formula, space group, system, theory, remark, result
(110)-oriented orthorhombic Pd-Sn compound Pd₅Sn surface, Cmme, 6.8 Å film, WC, -, work function 5.04 eV
rhombohedral CrGaInScO₆, R3, -, AM05, -, net moment 0.30 μB per atom
CoNi2Te2, Ibam, "(010) surface, 5.2 Å film", r2SCAN+rVV10, -, density of states within about 0.2 eV of the Fermi level 1.117 states/eV per atom
Sc5Ir4In, P4/mmm, -, GGA-PBEsol, -, elastic constant C44 68.90 GPa; Poisson's ratio (Hill average) 0.266; longitudinal speed of sound in a polycrystal 4.600 km/s; transverse speed of sound in a polycrystal 2.596 km/s; elastic Debye temperature 330.9 K
niobium molybdenum sulfide NbMo₃S₈, -, "neutral Mo vacancy (V_Mo) (site 2 of 3) in a sheet, 36-atom cell", r²SCAN, -, density of states within about 0.4 eV of the Fermi level 0.423 states/eV per atom
(100)-oriented orthorhombic Sr-La-In compound SrLa₅In₆ surface, Immm, 8.3 Å film, BLYP, -, density of states within about 0.2 eV of the Fermi level 1.160 states/eV per atom
rhombohedral Y-Zr-Al compound YZr₃Al₈, R3m, "substitutional Na impurity at the Zr site (Na_Zr) (next to 12 Al and 4 Zr), 1 in 12", HSE, -, density of states within about 0.4 eV of the Fermi level 0.313 states/eV per atom
Ru4Ni, Immm, "(010) surface, 3.7 Å film", optB86b-vdW, -, work function 5.07 eV
tetragonal Zn₃Mg₂S₄Se, I4̄m2, "substitutional P impurity at the S site (P_S) (next to 4 Zn), 1 in 12", DFT-LDA, doubtful: it includes the strain energy of another functional's geometry, substitution energy 2.90 eV
tetragonal CuNpPO, P4/nmm, -, PBEsol+SOC, -, "density of states within about 0.4 eV of the Fermi level 1.148 states/eV per atom; largest spin moment on one atom 2.795 μB; largest orbital moment on one atom, in size 2.324 μB"
rhombohedral tin mercury selenide SnHgSe₂, R3m, "ultrathin sheet, 2 layers", r2SCAN+D3(BJ), -, mean distance to the nearest neighbour 2.677 Å; height between the outermost atoms 13.01 Å; mean spacing of the layers 7.961 Å
(010)-oriented orthorhombic Ti-In compound Ti₄In surface, Immm, 5.8 Å film, r²SCAN, -, density of states within about 0.2 eV of the Fermi level 1.627 states/eV per atom